DFT results

crystal	space group	method	result
BaSeCl	C2/m, monoclinic	HSE06	volume 31.6 Å³/atom
Ti₂MnPt₂CuSn₂	P4̄m2, tetragonal	rev-vdW-DF2	theoretical band gap 0.00 eV